{"compound": "hcp Mg", "system": "+1.5% biaxial strain parallel to (10-10)", "method": "DFT-PBEsol", "calculated band gap Eg [eV]": 0.0, "experimental value": "unstrained Mg (hex, P63/mmc): band gap = 0 eV (a metal, no gap)"}